Crystal  Space group  System  Theory  Remark  Electron work function [eV]
Cs2IrCl4Br2  I4/mmm  (100) surface, 11.1 Å film  DFT (PBEsol)  -  6.0
Sr8Ag  I4/mmm  (001)-oriented surface, slab thickness = 6.6 Å  DFT (PBEsol)  doubtful: the k-mesh, or the interpolation on it, may be too coarse  2.6
Ca2MgAg3  P-3m1  (10-10)-oriented surface, slab thickness = 13.0 Å  DFT (PBEsol)  -  3.3
CaMg3  P63/mmc  (0001) surface, 10.6 Å film  DFT-LDA  -  3.7
LaAuGe  -  (11-20) surface slab, film thickness ~9 Å, plane indexed on the ordered lattice, Ag replacing the outermost Au atoms  HISS  -  3.5
LuAu3  Pmmn  (100) surface, 9.8 Å film  r2SCAN meta-GGA  -  4.3
CrIr3  Pm-3m  (111)-oriented surface, slab thickness = 4.4 Å  mBEEF  doubtful  5.3
IrSn4  P4/nbm  (100)-oriented surface, slab thickness = 12.7 Å  DFT-LDA  -  4.4